First-principles data

one-shot HSE06 on r²SCAN+rVV10 orbitals and geometries predicts that a substrate-free ZrO₂ film 5 cation layers thick, cut parallel to the (211) plane of the antipolar Pbca crystal (pristine surface, indexed using lattice parameters 10.1, 5.3 and 5.1 Å) (remark: not checked against measurements; the k-mesh can miss a band edge) has an electron affinity from the bulk CBM, averaged over both surfaces of 2.62 eV.